## rhombohedral TiAg$_{3}$F$_{7}$ in R3m
DFT-r2SCAN results
remark: signs depend on the cell's orientation
linear electro-optic coefficient r$_{51}$: -3.06 pm/V
linear electro-optic coefficient r$_{22}$: 2.46 pm/V
linear electro-optic coefficient r$_{33}$: 1.70 pm/V
linear electro-optic coefficient r$_{13}$: -1.12 pm/V

## γ-MoBi$_{2}$O$_{6}$
DFT-r2SCAN results
remark: signs depend on the cell's orientation
linear electro-optic coefficient r$_{13}$: 8.36 pm/V
linear electro-optic coefficient r$_{51}$: 7.93 pm/V
linear electro-optic coefficient r$_{33}$: 7.25 pm/V
linear electro-optic coefficient r$_{42}$: 6.09 pm/V
linear electro-optic coefficient r$_{23}$: 4.41 pm/V

## rhombohedral SrBaNF in R3m
DFT-r2SCAN results
remark: signs depend on the cell's orientation
linear electro-optic coefficient r$_{22}$: 11.9 pm/V
linear electro-optic coefficient r$_{13}$: 8.52 pm/V
linear electro-optic coefficient r$_{51}$: 7.11 pm/V
linear electro-optic coefficient r$_{33}$: -0.92 pm/V

## Bi2MgTiO6 (bismuth magnesium titanate) in P1
DFT-r2SCAN results
remark: signs depend on the cell's orientation
linear electro-optic coefficient r$_{11}$: -18.6 pm/V
linear electro-optic coefficient r$_{22}$: -16.7 pm/V
linear electro-optic coefficient r$_{12}$: 10.4 pm/V
linear electro-optic coefficient r$_{62}$: -5.75 pm/V
linear electro-optic coefficient r$_{51}$: 5.46 pm/V
linear electro-optic coefficient r$_{33}$: 3.54 pm/V

## NaZn(CO3)(OH) in Pc
DFT-r2SCAN results
remark: signs depend on the cell's orientation
linear electro-optic coefficient r$_{31}$: 0.40 pm/V
linear electro-optic coefficient r$_{51}$: 0.32 pm/V
linear electro-optic coefficient r$_{11}$: -0.25 pm/V
linear electro-optic coefficient r$_{53}$: 0.22 pm/V

## Mg2ZnTe3 in Cc
r²SCAN and r²SCAN+rVV10 results
remark: signs depend on the cell's orientation
linear electro-optic coefficient r$_{33}$: 2.69 pm/V
linear electro-optic coefficient r$_{62}$: 1.83 pm/V
linear electro-optic coefficient r$_{11}$: -1.82 pm/V
linear electro-optic coefficient r$_{21}$: 1.79 pm/V
linear electro-optic coefficient r$_{42}$: -1.33 pm/V
linear electro-optic coefficient r$_{23}$: -1.32 pm/V

## orthorhombic MoBa$_{2}$O$_{5}$ in Pna2$_{1}$
DFT-r2SCAN results
remark: signs depend on the cell's orientation
linear electro-optic coefficient r$_{33}$: 7.80 pm/V
linear electro-optic coefficient r$_{13}$: 2.82 pm/V
linear electro-optic coefficient r$_{23}$: 2.55 pm/V
linear electro-optic coefficient r$_{42}$: 0.69 pm/V
linear electro-optic coefficient r$_{51}$: 0.30 pm/V

## monoclinic Hf$_{3}$O$_{3}$N$_{2}$ in Cm
DFT-r2SCAN results
remark: signs depend on the cell's orientation
linear electro-optic coefficient r$_{42}$: -0.53 pm/V
linear electro-optic coefficient r$_{51}$: -0.28 pm/V
linear electro-optic coefficient r$_{13}$: -0.21 pm/V
linear electro-optic coefficient r$_{33}$: -0.06 pm/V